DFT results

Task: estimate the DFT-r2SCAN result for a Ga atom (bonded to 4 O; 3.26 Å from the defect) at an O vacancy (charge 0; the missing O was bonded to 3 Ga; nearest metals Ga at 1.4 Å, Ga at 1.6 Å, Ga at 2.6 Å, Ga at 3.3 Å and Ga at 3.3 Å) in amorphous Ga-Zn mixed oxide with a molar Ga-to-Zn ratio of 5:1 (remark: not checked against measurements; a learned potential made the glass; includes a lasting rearrangement of the glass; with the core hole its sign may differ).
Answer: ΔEB(Ga 1s, initial state) with respect to the pristine-film Ga average 0.04 eV and initial-state Ga 1s core-level binding energy shift relative to the same atom in the defect-free structure -0.15 eV

Task: estimate the DFT-r2SCAN result for a Ga atom (bonded to 5 O; 3.72 Å from the defect) at an O vacancy holding two H (charge 0; as two H on metals; the missing O was bonded to 3 Ga; nearest metals Ga at 1.9 Å, Ga at 1.9 Å, Ga at 2.1 Å, Ga at 3.1 Å and Ga at 3.6 Å) in amorphous In-Ga mixed oxide with a molar In-to-Ga ratio of 1:5 (remark: not checked against measurements; a learned potential made the glass; with the core hole its sign may differ).
Answer: ΔEB(Ga 1s, initial state) with respect to the pristine-film Ga average 0.27 eV and initial-state Ga 1s core-level binding energy shift relative to the same atom in the defect-free structure 0.02 eV